Simulation summary

Formula	Symmetry	System	Functional	Remark	Isotropic hyperfine coupling A_iso of the ⁷³Ge nucleus [MHz]	⁷³Ge dipolar hyperfine constant T (A∥ = a_iso + 2T) [MHz]
diamond-cubic Ge	Fd-3m	Pt on Ge's site, at the measured lattice, charge -1, spin 1/2, about Cs symmetry, nucleus: Ge with 1 Pt at 2.37 Å and 3 Ge at 2.40 to 2.49 Å, 2.37 Å from the atom with the most spin	PBEsol on HSE06 geometries	not a gapped ground state in this method; sensitive to the k-mesh; rough, as it's sensitive to the k-mesh; the isotropic part lacks core polarization	-1.65	0.06